DFT results

KSmSe2 (space group R-3m), at 0.5 GPa
functional: DFT (PBEsol)
lattice parameter along the a axis: 4.251 Å
unit-cell parameter c: 22.33 Å
density: 4.952 g/cc
mean nearest-neighbour distance: 2.996 Å
minimum distance from Sm to its nearest neighbors: 2.903 Å
longest Sm bond length in the first coordination shell: 2.903 Å

CaInSeS (space group R3m)
functional: TM
average volume per atom: 24.2 Å^3/atom

RhPtNi2Ge2 (space group P4mm, #99)
functional: PET-OMat-S (machine-learned potential)
bulk modulus K: 187 GPa

BaPbSO6 (space group P312, #149)
functional: DFT (r2SCAN)
minimum optical phonon frequency ω_min at the Γ point (imaginary modes negative): 69.05 cm-1
mean electronic dielectric constant ε∞: 3.926
mean long-wavelength refractive index: 1.982
optical birefringence (extraordinary minus ordinary): -0.328

Ag2Zn2AlInSe6 (space group P1, #1)
functional: hybrid DFT (HSE06)
average volume per atom: 25.4 Å^3/atom

Ba2TlTaO6 (space group Fm-3m, #225)
functional: PBE0
calculated band-gap energy: 4.79 eV

RbNaCdO2 (space group C2/m, #12)
functional: B3LYP
θD from elastic constants: 249.0 K

La2PtAg (space group P4/mmm, #123)
functional: DFT (PBEsol)
ΔEf: -0.62 eV atom⁻¹

KCdCl2Br (space group P4/mmm, #123)
functional: DFT (LDA)
minimum optical phonon frequency ω_min at the Γ point (imaginary modes negative): -64.28 cm-1

Ca2HgGe (space group I4/mmm, #139)
functional: MS-B86bl
average volume per atom: 26.2 Å^3/atom

PbBi2HfO6 (space group R3)
functional: DFT (PBEsol)
second-order elastic constant C13: 60.55 GPa
second-order elastic constant C33: 72.66 GPa
second-order elastic constant C44: 24.43 GPa
νH: 0.426
vL (polycrystal): 3.254 km/s
polycrystalline transverse sound velocity: 1.165 km/s

Zr4TeSe3 (space group I4mm, #107)
functional: HSE06+D3(BJ)
calculated band-gap energy: 0.00 eV

LiCu3TiTe4 (space group P-43m)
functional: DFT (PBEsol)
ΔEf: -0.42 eV atom⁻¹

Zr2Te3SeCl4 (space group Cm)
functional: HSE12
calculated band-gap energy: 1.16 eV

YPt2Ge2 (space group I4/mmm, #139)
functional: hybrid DFT (HSE06)
electronic density of states near the Fermi level (within about 0.2 eV): 0.387 states/eV per atom

TaGe2 (tantalum digermanide) (space group P4/nmm, #129)
functional: vdW-DF3-opt2
electronic density of states near the Fermi level (within about 0.2 eV): 0.372 states/eV per atom
total energy with respect to the P6222 structure: 77.18 meV/atom